{"compound": "the gas-phase reaction SnMe3(NHEt) → SnHMe3 + HN=CHMe", "method": "r2SCAN-D4//PBE0-D3(BJ)", "remark": "not checked against measurements", "Δ‡H at 298 K (one step) [kJ mol⁻¹]": 219.3}
{"compound": "gas-phase reaction VO(OiPr)3 + NH3 → VO(NH2)(OiPr)2 + iPrOH", "method": "PBE0-D3(BJ)", "remark": "not checked against measurements; the barrier from the reactants' complex may be much higher", "single-step enthalpy of the transition state relative to separated reactants at 298 K [kJ mol⁻¹]": 75.1, "S(TS) − ΣS(separated reactants) at 298 K and 1 bar, one step [J/(mol K)]": -144}
{"compound": "Ga(CH₃)₃ + N₂H₄ → Ga(NH₂NH)(CH₃)₂ + CH₄ (gas-phase protonolysis)", "method": "ωB97M-V//ωB97X-D3(BJ)", "remark": "this method missed its lab check on activation energies", "H(TS) − H(separated reactants) at 298 K on the singlet (S = 0) surface [kJ mol⁻¹]": 63.1}
{"compound": "gas-phase reaction Al(CH3)3 + Si(OCH3)(OSiH3)3 → Al(CH3O)(CH3)2 + Si(CH3)(OSiH3)3", "system": "second reactant: a molecular model of a methoxy group; surface modeled: silica", "method": "PW6B95-D3(BJ)//ωB97X-D3(BJ)", "remark": "not checked against measurements", "H(TS) − H(separated reactants) at 298 K on the singlet (S = 0) surface [kJ mol⁻¹]": 7.2}
{"compound": "gas-phase reaction W(NEt2)6 → WH(NEt2)5 + EtN=CHMe", "method": "r2SCAN-D4//PBE0-D3(BJ)", "remark": "not checked against measurements", "Δ‡H at 298 K (one step) [kJ mol⁻¹]": 208.5}
{"compound": "gas-phase reaction Rh(acac)(cod) → Rh(CH3)(cod) + CH3C(O)CHCO", "system": "acac: acetylacetonate, cod: 1,5-cyclooctadiene", "method": "CCSD(T)//PBE0-D3(BJ)", "remark": "the same calculation in ωB97M-V missed its lab check on main-group barriers; the saddle lies below the separated products; a bond opens before this saddle, over an unknown barrier", "one-step enthalpy of activation, 298 K [kJ mol⁻¹]": 173.2}
{"compound": "gas-phase reaction BiH2(OiPr) → BiH2(OH) + propene", "method": "ωB97M(2)//PBE0-D3(BJ)", "remark": "not checked against measurements", "Δ‡H at 298 K (one step) [kJ mol⁻¹]": 249.8}
{"compound": "gas-phase formation of SiBr₃CH₂CH₃ and Zn(C₂H₅)Br from SiBr₄ and Zn(C₂H₅)₂ via ligand exchange", "method": "PW6B95-D3(BJ)//ωB97X-D3(BJ)", "remark": "not checked against measurements", "H(TS) − H(separated reactants) at 298 K on the singlet (S = 0) surface [kJ mol⁻¹]": 69.5}
{"compound": "gas-phase reaction Zr(N(CH3)2)4 + SiH3NHSiH3 → Zr(N(SiH3)2)(N(CH3)2)3 + HN(CH3)2", "system": "second reactant: a molecular model of an imide bridge; surface modeled: silicon nitride", "method": "PBE0-D3(BJ)//ωB97X-D3(BJ)", "remark": "not checked against measurements", "H(TS) − H(separated reactants) at 298 K on the singlet (S = 0) surface [kJ mol⁻¹]": -18.7}
{"compound": "gas-phase reaction Li(OtBu) → Li(OH) + Me2C=CH2", "method": "PBE0-D3(BJ)", "remark": "not checked against measurements", "Δ‡H at 298 K (one step) [kJ mol⁻¹]": 235.8, "entropy of activation at 298 K and 1 bar (one step) [J/(mol K)]": 11}
{"compound": "gas-phase ligand exchange SiCl4 + SiH2Cl2 → SiHCl3 + SiHCl3", "method": "CCSD(T)//ωB97X-D3(BJ)", "remark": "not checked against measurements", "H(TS) − H(separated reactants) at 298 K on the singlet (S = 0) surface [kJ mol⁻¹]": 191.7}
{"compound": "the gas-phase reaction Si(CH3)2(N(CH3)2)2 + SiH(OSiH3)3 → Si(CH3)2(N(CH3)2)(Si(OSiH3)3) + HN(CH3)2", "system": "second reactant: a molecular model of a hydride; surface modeled: silica", "method": "PBE0-D3(BJ)//ωB97X-D3(BJ)", "remark": "not checked against measurements", "H(TS) − H(separated reactants) at 298 K on the singlet (S = 0) surface [kJ mol⁻¹]": 174.6}
{"compound": "gas-phase reaction Ru(dmpd)2 + Si(OH)4 → Ru(OSi(OH)3)(dmpd) + Hdmpd", "system": "second reactant: a molecular model of a silanol, in a model with no Si-H; surface modeled: silica; Hdmpd: 2,4-dimethyl-1,3-pentadiene, dmpd: 2,4-dimethylpentadienyl", "method": "PW6B95-D3(BJ)//ωB97X-D3(BJ)", "remark": "not checked against measurements; the saddle lies below the separated products; part of the path wasn't followed, so the barrier may be higher", "H(TS) − H(separated reactants) at 298 K on the singlet (S = 0) surface [kJ mol⁻¹]": 54.4}
{"compound": "gas-phase reaction Mg(NMe2)2 → MgH(NMe2) + MeN=CH2", "method": "r2SCAN-D4//PBE0-D3(BJ)", "remark": "not checked against measurements; the saddle lies below the separated products", "Δ‡H at 298 K (one step) [kJ mol⁻¹]": 103.9}
{"compound": "homogeneous gas-phase silylation step CrO₂Cl₂ + Si₂H₆ → CrO₂(SiH₃)Cl + SiH₃Cl", "method": "r2SCAN-D4//ωB97X-D3(BJ)", "remark": "not checked against measurements", "H(TS) − H(separated reactants) at 298 K on the singlet (S = 0) surface [kJ mol⁻¹]": 147.1}
{"compound": "the gas-phase oxidative addition Rh(acac)(cod) + HCl → RhH(acac)(cod)Cl", "system": "acac: acetylacetonate, cod: 1,5-cyclooctadiene", "method": "PW6B95-D3(BJ)//ωB97X-D3(BJ)", "remark": "the same calculation in ωB97M-V missed its lab check on activation energies", "H(TS) − H(separated reactants) at 298 K on the singlet (S = 0) surface [kJ mol⁻¹]": 59.3}
{"compound": "gas-phase insertion Si(CH3)3(N(CH3)2) + SiCl2 → CH3N(CH3)Si(CH3)2SiCl2CH3", "method": "r2SCAN-D4//ωB97X-D3(BJ)", "remark": "the same calculation in ωB97M-V missed its lab check on activation energies", "H(TS) − H(separated reactants) at 298 K on the singlet (S = 0) surface [kJ mol⁻¹]": 63.1}
{"compound": "the gas-phase reaction SnH3(CF3) → SnH2 + CHF3", "method": "CCSD(T)//PBE0-D3(BJ)", "remark": "not checked against measurements", "Δ‡H at 298 K (one step) [kJ mol⁻¹]": 220.3}
{"compound": "gas-phase reaction MoF6 + Si(OH)(NH2)3 → Mo(OSi(NH2)3)F5 + HF", "system": "second reactant: a molecular model of a silanol on nitride; surface modeled: silicon nitride", "method": "ωB97M-V//ωB97X-D3(BJ)", "remark": "not checked against measurements", "H(TS) − H(separated reactants) at 298 K on the singlet (S = 0) surface [kJ mol⁻¹]": 35.5}
{"compound": "the gas-phase reaction GaMe2(StBu) → GaMe2(SH) + Me2C=CH2", "method": "ωB97M-V//PBE0-D3(BJ)", "remark": "not checked against measurements", "Δ‡H at 298 K (one step) [kJ mol⁻¹]": 246.0, "Gibbs free energy of activation at 298 K and 1 bar (one step) [kJ mol⁻¹]": 236, "Gibbs free energy of activation at 500 K and 1 bar (one step) [kJ mol⁻¹]": 231, "Gibbs free energy of activation at 700 K and 1 bar (one step) [kJ mol⁻¹]": 227}
{"compound": "the gas-phase reaction La(OMe)3 + H2O → La(OH)(OMe)2 + MeOH", "method": "ωB97M(2)//PBE0-D3(BJ)", "remark": "not checked against measurements; the saddle lies below the separated products; the reactants first form a complex; the barrier from the reactants' complex may be much higher", "single-step enthalpy of the transition state relative to separated reactants at 298 K [kJ mol⁻¹]": -63.4}
{"compound": "gas-phase reaction Ni(acac)2 → Ni(acac)(CH3) + CH3C(O)CHCO", "system": "acac: acetylacetonate", "method": "optB88-vdW//PBE0-D3(BJ)", "remark": "the same calculation in ωB97M-V missed its lab check on main-group barriers; the saddle lies below the separated products; a ground state's spin is unsure; a bond opens before this saddle, over an unknown barrier; the products need a change of spin", "one-step enthalpy of activation, 298 K [kJ mol⁻¹]": 160.8}
{"compound": "gas-phase reaction BH2(OtBu) → BH2(OH) + Me2C=CH2", "method": "ωB97M(2)//PBE0-D3(BJ)", "remark": "not checked against measurements", "Δ‡H at 298 K (one step) [kJ mol⁻¹]": 236.1}
{"compound": "gas-phase reaction Ru(tmm)(CO)2 + C6H5OH → RuH(OC6H5)(tmm)(CO)2", "system": "second reactant: a molecular model of a phenolic hydroxyl; surface modeled: an oxidised carbon mask, or a resist; tmm: trimethylenemethane", "method": "r2SCAN-D4//ωB97X-D3(BJ)", "remark": "not checked against measurements; the saddle lies below the product; a lower saddle may exist", "H(TS) − H(separated reactants) at 298 K on the singlet (S = 0) surface [kJ mol⁻¹]": 58.4}